{"compound": "Cd4SnS5", "space_group": "I4/mmm", "system": "(110) surface plane, t_film = 10.9 Å", "method": "HSE06", "conduction band minimum below the vacuum level [eV]": 4.11}
{"compound": "Na2HgSe2", "space_group": "I4/mmm", "system": "(110) surface plane, t_film = 9.0 Å", "method": "HSE06", "conduction band minimum below the vacuum level [eV]": 3.28}
{"compound": "CsClF6", "space_group": "R-3", "system": "(11-20) surface plane, t_film = 11.8 Å", "method": "r2SCAN+SOC", "conduction band minimum below the vacuum level [eV]": 4.60}
{"compound": "Ag2ZrCl6", "space_group": "R-3", "system": "(10-11) surface plane, t_film = 10.9 Å", "method": "r²SCAN", "conduction band minimum below the vacuum level [eV]": 4.31}
{"compound": "RbHS", "space_group": "P21/m", "system": "(010) surface, 5.0 Å film", "method": "PBEsol", "conduction band minimum below the vacuum level [eV]": 1.71}
{"compound": "AgP2VS6", "system": "Mg substituting for P (Mg_{P}) in a sheet, substitution level 1/4", "method": "PBEsol", "remark": "not the ground state; doubtful", "conduction band minimum below the vacuum level [eV]": 5.58}
{"compound": "ZrTeHI", "system": "Sb substituting for Te (SbTe) in a sheet, substitution level 1/9", "method": "HSE06", "remark": "doubtful", "conduction band minimum below the vacuum level [eV]": 3.74}
{"compound": "Cs2PdH4", "space_group": "P42/mnm", "system": "(100) surface, 12.2 Å film", "method": "BEEF-vdW", "conduction band minimum below the vacuum level [eV]": 1.75}
{"compound": "AuNbS3", "space_group": "P2_1/m", "system": "ultrathin sheet, 2 layers thick", "method": "r2SCAN+rVV10", "conduction band minimum below the vacuum level [eV]": 5.54}
{"compound": "SrAg2Te2", "space_group": "P-3m1", "system": "(11-20) surface, 11.6 Å film", "method": "r2SCAN+rVV10", "conduction band minimum below the vacuum level [eV]": 2.96}
{"compound": "ZnAlNO", "space_group": "Pca21", "system": "(100) surface, 13.7 Å film", "method": "LDA+U", "conduction band minimum below the vacuum level [eV]": 4.06}
{"compound": "Mg2ZrO4", "space_group": "C2/m", "system": "(010) surface plane, t_film = 8.3 Å", "method": "r2SCAN+rVV10", "conduction band minimum below the vacuum level [eV]": 2.34}